ReI3 (space group R-3m), (01-12) surface by r2SCAN meta-GGA → surface energy 0.01 J/m²